First-principles data

4H-Au [P6_3/mmc], [0001] axis strained uniaxially by -0.75% | EAM (force field) | energy relative to the unstrained structure: 0.369 meV per atom | uniaxial normal stress (compression negative): -0.924 GPa